DFT results

According to r2SCAN-L, Ta₃Ag₂ (I4/mmm) (remark: doubtful: it includes the strain energy of another functional's geometry) has an enthalpy of formation of 0.18 eV atom⁻¹.